Calculated properties

RPBE//rev-vdW-DF2 run on decomposition of surface-bound MoOI2 to surface-bound MoI2 and oxygen adatom on Mo(321) (remark: a bond is so stretched that an adsorbate may be little more than its pieces; the barrier may be far too high, as the path may not begin at the reactant's lowest pose) finished: barrier height from the adsorbed reactant to the transition state = 0.55 eV
r²SCAN-D4//ωB97X-D3(BJ) run on gaseous Ti(OtBu)⁻, triplet, anion of: (tert-butoxo)titanium (remark: the singlet is spin-contaminated, so the true gap is probably about twice this) finished: electronic energy difference (singlet minus triplet) = 0.37 eV